{"formula": "α-quartz O2Si", "case": "Sb substituting for Si, charge 0, spin 1/2, about C1 symmetry, nucleus: O with 1 Si at 1.63 Å and 1 Sb at 1.99 Å, 1.99 Å from the atom with the most spin", "xc": "r2SCAN on HSE06 geometries", "remark": "the sign means little, as η is near 1", "CQ(¹⁷O) [MHz]": 4.60}
{"formula": "α-Al2O3", "sg": "R-3c", "case": "Si substituting for Al, charge 0, spin 1/2, about C3 symmetry, nucleus: O with 4 Al at 1.86 to 1.98 Å, 4.15 Å from the atom with the most spin, mean of 3 alike", "xc": "r2SCAN on HSE06 geometries", "remark": "this charge is never the stable one", "CQ(¹⁷O) [MHz]": 2.24, "spin density integrated over the atom's Voronoi cell [electrons]": 0.004}
{"formula": "monoclinic HfO2", "case": "Sn substituting for Hf, charge -1, spin 1/2, about C1 symmetry, nucleus: O with 3 Hf at 2.12 to 2.19 Å and 1 Sn at 2.31 Å, 2.31 Å from the atom with the most spin", "xc": "r2SCAN on HSE06 geometries", "remark": "this charge is never the stable one", "CQ(¹⁷O) [MHz]": -0.85, "spin density integrated over the atom's Voronoi cell [electrons]": 0.091}
{"formula": "wurtzite OZn", "case": "Co substituting for Zn, charge +1, spin 2, about Cs symmetry, nucleus: O with 4 Zn at 1.95 to 1.98 Å, 4.96 Å from the atom with the most spin, mean of 6 alike", "xc": "r2SCAN on HSE06 geometries", "CQ(¹⁷O) [MHz]": -0.35, "spin density integrated over the atom's Voronoi cell [electrons]": 0.005}
{"formula": "GaInO4Zn", "sg": "P2/m", "case": "Cr substituting for Ga, Ga and Zn ordered in rows, charge +1, spin 1, about Cs symmetry, nucleus: O with 1 Cr at 1.81 Å, 1 Ga at 1.95 Å and 1 Zn at 2.06 Å, 1.81 Å from the atom with the most spin, mean of 2 alike", "xc": "r2SCAN on HSE06 geometries", "CQ(¹⁷O) [MHz]": 6.01, "spin density integrated over the atom's Voronoi cell [electrons]": 0.015}
{"formula": "hafnon (HfO4Si)", "case": "defect pair of N substituting for O and an O vacancy, charge 0, spin 1/2, about Cs symmetry, nucleus: O with 1 Si at 1.64 Å and 2 Hf at 2.11 to 2.24 Å, 1.64 Å from the atom with the most spin, mean of 2 alike", "xc": "r2SCAN on HSE06 geometries", "remark": "this charge is never the stable one", "CQ(¹⁷O) [MHz]": -2.69, "spin density integrated over the atom's Voronoi cell [electrons]": 0.043}
{"formula": "monoclinic Ga2O3", "case": "Cr substituting for Ga, charge +2, spin 1/2, on the Ga site with 4 O at a mean 1.84 Å, about Cs symmetry, nucleus: O with 1 Cr at 1.69 Å and 1 Ga at 2.14 Å, 1.69 Å from the atom with the most spin", "xc": "r2SCAN on HSE06 geometries", "remark": "the sign means little, as η is near 1", "CQ(¹⁷O) [MHz]": 2.33}
{"formula": "m-O2Zr", "case": "Sb substituting for Zr, charge 0, spin 1/2, about C1 symmetry, nucleus: O with 1 Sb at 2.04 Å and 2 Zr at 2.09 to 2.17 Å, 2.04 Å from the atom with the most spin", "xc": "r2SCAN on HSE06 geometries", "remark": "this charge is never the stable one", "CQ(¹⁷O) [MHz]": -4.41, "spin density integrated over the atom's Voronoi cell [electrons]": 0.086}